an interfacial N dangling bond backed by two Si and one Ga, with H added, in Si₃N₄ on the polar faces of GaN (a-Si₃N₄/GaN(0001) Ga-face, interface 1, 1.1 Å into the a-Si₃N₄) was studied in HSE06 hybrid DFT (remark: one site in one model; a lower structure may be missing; not checked against measurements), where its H dissociation energy to an interstitial site 1.8 Å into a-Si₃N₄, midgap EF of GaN (positive if bound) equals 0.01 eV and its EB for H relative to H_i 1.8 Å into a-Si₃N₄ (EF at GaN CBM, EB > 0 bound) equals 0.01 eV.